First-principles data

Compound & Space group & System & Method & Remark & Result \\
\hline
ZrOs$_{2}$(10$\bar{1}$0) surface & P6$_{3}$/mmc & 4.5 Å film & PBEsol & - & average DOS within approximately ±0.2 eV of the Fermi level 1.234 states/eV per atom \\
MnP-type PtGe & Pnma & (100) surface, 8.6 Å film & LDA & doubtful & average DOS within approximately ±0.2 eV of the Fermi level 0.409 states/eV per atom \\
Fe$_{2}$PtPd(110) surface & Pmmm & 8.7 Å film & PBEsol & - & average DOS within approximately ±0.2 eV of the Fermi level 0.892 states/eV per atom; DOS spin polarization near E$_{F}$ -60.49 % \\
Fe(111) surface & Fm$\bar{3}$m & 15.7 Å film & PBE & doubtful & average DOS within approximately ±0.2 eV of the Fermi level 1.812 states/eV per atom \\
ZrSeTe & P3m1 & sheet, 2 layers & PBE+D3(BJ) & - & average DOS within approximately ±0.2 eV of the Fermi level 0.256 states/eV per atom \\
Na$_{2}$CuO$_{2}$(010) surface & Immm & 9.1 Å film & PBEsol & - & average DOS within approximately ±0.2 eV of the Fermi level 0.288 states/eV per atom; DOS spin polarization near E$_{F}$ 4.35 %; maximum atom-resolved spin moment 0.421 μB \\
Nb$_{2}$CN(010) surface & C2/m & 6.3 Å film & PBE & - & average DOS within approximately ±0.2 eV of the Fermi level 0.610 states/eV per atom \\
CuSe(110) surface & F$\bar{4}$3m & 3.8 Å film & PBE+D4 & - & average DOS within approximately ±0.2 eV of the Fermi level 1.165 states/eV per atom \\